NbVFe2Sb2 in Pm, recoil-free γ-ray resonance absorption by antimony-121 by DFT-r2SCAN → average isomer shift relative to InSb 3.12 mm/s
KBa4Sb3O in I4/mcm, recoil-free γ-ray resonance absorption by antimony-121 by r²SCAN+rVV10 → average isomer shift relative to InSb 0.82 mm/s
tribarium diantimonide in I-42d, recoil-free γ-ray resonance absorption by antimony-121 by r²SCAN+rVV10 → average isomer shift relative to InSb 1.11 mm/s
Cd2Sb3I in C2/c, 121Sb Mössbauer spectrum by r²SCAN+rVV10 → average isomer shift relative to InSb -0.67 mm/s